Within r²SCAN, MnFe4Pt15 (P4/mmm) is found to have a calculated density of 18.00 g/cc, an average nearest-neighbor distance of 2.743 Å, a length of lattice vector a of 3.893 Å, a c-axis length of 19.51 Å and an average Pt-site bond length (12 nearest neighbors) of 2.755 Å.
Within LDA+U, stannic oxide (P6_3/mmc) (remark: doubtful) is found to have a hole conductivity effective mass (directional harmonic mean) of 2.776 mₑ.